According to PET-OMat-S (machine-learned potential), AuV8 (I4/mmm) (-1% isotropic strain within the (001) plane) has a mean atomic volume of 13.8 Å³/atom.

According to rVV10, Ru4S3OCl4 (P3m1) has a mean atomic volume of 18.6 Å³/atom.